Computed values

lead cadmium sulfide (Pb$_{3}$CdS$_{4}$) (R$\bar{3}$m, No. 166) / DFT (r2SCAN) / hole mass (harmonic mean over directions) 0.314 m_e
Zr$_{2}$Si$_{2}$TeSe (P4mm, No. 99) / DFT (PBEsol) / lattice constant a 3.617 Å / lattice constant c 8.978 Å / density 6.294 g/cm³ / mean distance to the nearest neighbour 2.712 Å
intermetallic GdY$_{5}$Ag$_{4}$Al$_{2}$ (I4/mmm, No. 139) / SevenNet-0 (machine-learned potential) / volume 24.3 Å³ per atom
intermetallic NbZnPt$_{2}$ (P4/mmm, No. 123) / DFT (PBEsol) / bulk modulus 226 GPa
lanthanum arsenide (La$_{4}$As) (Pm$\bar{3}$m, No. 221) / SevenNet-0 (machine-learned potential) / volume 40.6 Å³ per atom
NbIr (Cmmm) / DFT (r2SCAN) / formation energy -0.55 eV per atom
Ba2FHI2 (P-4m2) / optB88-vdW / volume 28.9 Å³ per atom
orthorhombic GeS (Pnma, No. 62), +0.8% uniaxial strain along [001] / rVV10 / energy relative to the unstrained cell 0.095 meV/atom / uniaxial stress, positive in tension 0.170 GPa